Calculated properties

Within HSE06 on r²SCAN geometries, an In atom (bonded to 6 O at 2.11 to 2.64 Å) in amorphous InGaZnO_x (In/Ga/Zn molar ratio 3/2/1) (defect-free, quenched sample 3) (remark: such values missed their lab check, which had only other elements; a learned potential made the glass) is found to have a ¹¹⁵In quadrupole coupling C_Q (eQV_zz/h) of 282 MHz.

Within HISS, the H_i–P_Si pair in α-quartz silica (space group P3221, #154) (net spin 1 μB at charge +1 and 0 μB at charge 0, in a metastable form at charge +1) (remark: one charge is never the lowest (negative U); other motions may carry the capture; one vibration describes it poorly; such barriers missed their lab check, and real ones can be far lower) is found to have a Marcus-theory energy barrier to electron capture, initial charge +1 of 0.32 eV.

Within HSE06 ΔSCF on r²SCAN geometries, the Vac_Ga–Te_As pair in CuAu-I ordered In0.5Ga0.5As (In and Ga in alternate (001) planes (the real alloy is mostly random), charge -2, atom: Te with 1 Ga at 2.65 Å and 2 In at 2.80 Å, part of the defect) (remark: such values missed their lab check, which had only other elements; one k-point can split like atoms by about 0.3 eV) is found to have a Te 3d XPS chemical shift vs. Te on the As site (q = +1) of -1.07 eV.

Within DD-r²SCAN, the H_i–Vac_O pair in monoclinic hafnium oxide (space group P21/c, #14) (on the O site with 3 Hf neighbours at a mean 2.08 Å, net spin 0 μB at charge +3 and 1 μB at charge +2) (remark: one charge is never the lowest (negative U); the pair isn't bound at some charges; such values missed their lab check) is found to have a vertical emission energy for recombination of a conduction band electron with the defect in charge state +3 of 1.33 eV and an E_opt (vertical), electron photoionization to the conduction band from charge +2 of 3.94 eV.

Within PBEsol on r²SCAN+rVV10 geometries, a wurtzite Al0.67Sc0.33N(0001) capacitor with short-circuited Pt(111) electrodes (8 cation planes thick, ordered alloy with zigzag chains of the rarer cation, fcc Pt strained to fit the film, single domain, with In in place of all the outermost cations at its top interface, polarized toward the top interface) (remark: the same calculation in HSE06 missed its lab check; a band edge is near the Fermi level in r2SCAN+rVV10, so carriers may spill into the film) is found to have an electron SBH at the interface on the tail side of the polarization vector of 1.67 eV, an electron SBH at the interface on the head side of the polarization vector of 2.88 eV, a hole injection barrier at the electrode from which the polarization points away of 1.28 eV and a Φp (P pointing toward the interface) of 0.07 eV.

A C atom (bonded to 3 H and C; one of 4 alike) of intact adsorbed Zr(NEtMe)4 on adsorbate-free Cu (111) facet (coverage 0.67 per nm²) was studied in r²SCAN ΔSCF on r²SCAN+rVV10 geometries (remark: not checked against measurements; the hole is probably overscreened in this small cell; a charge-transfer final state, so the main line may lie higher), where its core-level C 1s binding-energy shift (relative to C bonded to 3 H and C in gaseous Zr(NEtMe)4, after adding the adsorbate-free surface's work function) equals 0.47 eV and its final-state (screening) part of the C 1s shift (relative to C bonded to 3 H and C in gaseous Zr(NEtMe)4, after adding the adsorbate-free surface's work function) equals -0.89 eV.

Within one-shot HSE06 on r²SCAN+rVV10 orbitals and geometries, an unsupported (101) nanosheet comprising 8 cationic layers of m-ZrO2 (P21/c) (with 3 H2O taken up on each face per 42 Å² cell) (remark: not checked against measurements; sensitive to the arrangement of H; the k-mesh can miss a band edge) is found to have a mean electron affinity χ of the two faces, referenced to the bulk conduction band minimum of 1.60 eV.

The reaction Si-Si + HCl → Si-Cl + H-Si of one molecule with one Si-Si bond in silicon-rich hydrogenated amorphous silicon nitride (SiN:H) with 13% H (modelled as Si52N56H16) (at one 2.28 Å bond picked as typical, with the attacked Si bonded to 2 N and 2 Si, and the leaving Si to 2 N and 2 Si at angles of 86°, 102° and 119° to the bond) was studied in r²SCAN+rVV10 (remark: this method missed its lab check on reaction energies; the glass is a bond-switching model; other bonds change too; the attacked bond doesn't fully break), where its change in Gibbs free energy on reaction at 1 bar per gaseous species and 25 °C equals 1.19 eV, its change in Gibbs free energy on reaction at 1 bar per gaseous species and 400 °C equals 1.79 eV and its change in Gibbs free energy on reaction at 1 bar per gaseous species and 900 °C equals 2.56 eV.

Within DFT (r2SCAN), the F_i–Sn_Ga pair in gallium nitride (in its lowest form at each charge) (remark: not checked against measurements) is found to have a P_min (q = 0), lowest principal value of the elastic dipole tensor Pij (P > 0 for expansion) of 16.6 eV, a P2 (q = 0), elastic dipole tensor eigenvalue with P1 ≤ P2 ≤ P3 (positive for expansion) of 17.2 eV and a P1 in the 0 charge state (elastic dipole principal values ordered P1 ≥ P2 ≥ P3, positive for dilatation of the crystal) of 18.9 eV.

tin-doped Hf0.5Zr0.5O2 in the polar Pca2_1 phase, Sn on 6.25% of cation sites ((111) film at 0% biaxial strain, one quasi-random Hf15Zr15Sn2O64 cell, lowest unconstrained path found for polarization reversal in 32 formula units) was studied in r²SCAN+rVV10, where its V‡ per cation site equals 33.61 Å³ and its theoretical band gap Eg (at the transition state) equals 4.5 eV.

Within LAK with a full core hole on r²SCAN geometries, an O atom (neighbours Zn at 1.93 Å (which has 4 O), Zn at 1.98 Å (4 O), In at 2.02 Å (5 O), Zn at 2.18 Å (5 O)) in amorphous ternary oxide containing indium and zinc in a mole ratio of 1 to 2 (defect-free, quenched sample 5, 1 eV broadening, energy scale calibrated to ZnO's measured peak) (remark: such values missed their lab check; a learned potential made the glass) is found to have an O K-edge onset energy (σ = 0.25 Mb) of 531.55 eV, an O K-edge absorption centroid position in the 528–548 eV window of 538.66 eV, an O K-edge NEXAFS peak position (1st of 2) of 534.2 eV and an O K-edge absorption peak energy (2nd of 2 peaks) of 537.9 eV.

A C atom (in C2H5Zn; bonded to 2 H, C and Zn) of reacted ZnEt2 (split into C2H5Zn (on O) and C2H5 (on Zn)) on hydroxylated w-ZnO(0001) with a bridging OH coverage of 5.6 nm⁻² (coverage 0.92 per nm²) was studied in HSE06 ΔSCF on r²SCAN+rVV10 geometries (remark: its lab check passed, but had no case like this; the slab has an unscreened polarization field; the slab's own field lowers the top's lines by roughly 0.2 eV against the substrate's; other products may be lower), where its BE(C 1s) relative to E_vac of the surface prior to adsorption (single-line experimental calibration) equals 286.86 eV.

Within r²SCAN-D4//ωB97X-D3(BJ), the reactant complex (RC) of the protolysis SnCl4(g) + CH3CH2OH(g) → Sn(CH3CH2O)Cl3(g) + HCl(g) (singlet) (remark: not checked against measurements) is found to have a ΔH_298 with respect to the isolated reactants of -43.6 kJ mol⁻¹.

Within harmonic transition-state theory on r²SCAN+rVV10//rev-vdW-DF2, *Ti(CH3)Cl → *Ti(CH3) + *Cl on the Si/Ti-terminated Ti5Si3(0001) facet (remark: the same calculation in rev-vdW-DF2 missed its lab check on barriers; run without spin, with rev-vdW-DF2's change with spin added; the program warned about an electronic state) is found to have a log10 of the forward rate coefficient in s⁻¹ at 200 °C of 7.6, a log10 of the forward rate coefficient in s⁻¹ at 300 °C of 8.5, a log10 of the forward rate coefficient in s⁻¹ at 400 °C of 9.1 and a log10 kb (s⁻¹ per site, unit coverages) at 300 °C of 5.2.

Within HSE06-D3(BJ)//r²SCAN+rVV10, the etch step (*As)2(*AsH)GaF → the surface without it + GaF(g) (GaF leaving; once the site has reacted with 1 HF) on bare (110) surface of GaAs (1.35 nm² cell) (remark: not checked against measurements) is found to have a reaction energy ΔE with the products at infinite separation of 2.81 eV and a desorption energy of the gas-phase product of 1.08 eV.

Within RPBE on rescaled r²SCAN geometries, B_i in dinickel silicide (space group Pnma, #62) (most stable site, B taken from α-rhombohedral B) (remark: not checked against measurements) is found to have a solution energy without ZPE correction of 1.97 eV.

Within PBEsol (partly with r²SCAN force constants) + T-matrix and Boltzmann transport, Sr on Si's site in diamond cubic Si (space group Fd-3m) (charge +1, 1 unpaired electron, Sr relaxed off the site, no free-carrier scattering, 1e20 defects/cm³, 300 K, relaxation-time approximation) (remark: the same calculation in r2SCAN missed its lab check on dopants that give free carriers; leaves out scattering by the defect's spin or reorientation; rough, as its spin state depends on the k-points; rough, as an atom is too loosely held to be harmonic; rough, as it relaxed to another structure than r2SCAN's; that move may be an artifact of one k-point; sensitive to a small gap between the defect's levels) is found to have a cut-off frequency below which phonon modes account for 50% of the lattice heat conduction of 2.8 THz and a mean free path below which phonons carry 50% of the heat of 33 nm.

Within LAK on r²SCAN geometries, a Ga atom (bonded to 4 O; 3.90 Å from the defect) at interstitial H (charge -1; as a hydroxyl; nearest metals Ga at 2.4 Å, In at 2.6 Å, Ga at 2.6 Å, Ga at 2.9 Å and In at 3.2 Å) in amorphous In-Ga oxide (In:Ga = 1:5) (remark: such values missed their lab check; a learned potential made the glass; metals trap two of the electrons, and in HSE06 such forms are almost never as stable as charge +1; includes a lasting rearrangement of the glass) is found to have a ⁷¹Ga quadrupolar coupling constant C_Q of -15.1 MHz.

Within LAK ΔSCF on r²SCAN geometries, an O atom (bonded to 1 Ti at 1.99 Å and 2 Hf at 2.00 to 2.21 Å; 3.2 Å from the defect's centre; 1.9 Å into the monoclinic HfO2(001) from the electrode's outer plane) at C on O's site (1.5 Å outside the electrode's outer plane) in a stack of Ti3AlC(001)/m-HfO2(001)/Ti3AlC(001) stack (remark: atoms' shifts narrowly missed their lab check; one small model of the interface; atoms move off their sites; the stack's own moments are left out) is found to have an O 1s chemical shift relative to the same atom in the absence of the defect of -0.32 eV.

Within r²SCAN+rVV10, a lone Re ad-atom on Ta(110) (unreacted with the surface) (remark: this method missed its lab check) is found to have an energy gain on adsorption of an isolated atom, E(slab) + E(free atom) − E(adatom/slab) of 7.00 eV.

Within r²SCAN+rVV10, polar orthorhombic (Pca21) HfO2 with Y on 6.25% of the cation sites and V on 6.25% of the cation sites (stress-free, one quasi-random Hf28Y2V2O64 cell) is found to have an εr^S (static, mean) of 33.7, a static dielectric tensor component ε11 at fixed strain, with 1 along the long axis a of 40.9, a constant-strain static dielectric constant, b-axis component of 27.2 and an εcc(0) at fixed strain, c being the polar axis of 32.9.

gaseous GaMe2(nBu) (name: butyldimethylgallium) was studied in binary-encounter-Bethe (BEB) theory on G0W0 levels//ωB97X-D3(BJ) (remark: not checked against measurements), where its total electron impact ionisation cross-section at 70 eV equals 21.9 Å², its total electron impact ionisation cross-section at 100 eV equals 21.2 Å², its total electron impact ionisation cross-section at 200 eV equals 16.8 Å², its total electron impact ionisation cross-section at 500 eV equals 10.0 Å² and its total electron impact ionisation cross-section at 1000 eV equals 6.15 Å².

the first transition state in the aqueous cleavage of the Ge-O bond of Ge(OH)3-OGe(OH)3 (a cluster model of GeO2) by F⁻ (2 further explicit waters, etchant at 1 mol/L, associative path; at this point: Ge-F forms) was studied in B3LYP-D4/C-PCM, where its Ge(central)–O(leaving) bond length equals 1.784 Å, its magnitude of the imaginary wavenumber equals 134 1/cm, its d(Ge–F) of the forming bond equals 2.391 Å and its attack angle relative to the bond to the leaving group equals 84 deg.

anatase TiO2 (I41/amd) doped with Cl on 3.12% of the O sites (1.8×10²¹ cm⁻³) (periodic array of neutral dopants, at the undoped r2SCAN lattice, site symmetry m, no spin-orbit coupling) was studied in LAK on r²SCAN geometries (remark: not checked against measurements), where its energy shift of the top of the valence band on doping, with the cores of the host atoms lined up equals -0.104 eV, its spectral weight retained by the valence band edge equals 80 %, its Cl character of the VBM equals 1.5 %, its ΔEC on doping (host-core aligned) equals 0.093 eV, its Bloch character retained by the conduction band edge equals 88 % and its Cl share of the CB edge equals 0.1 %.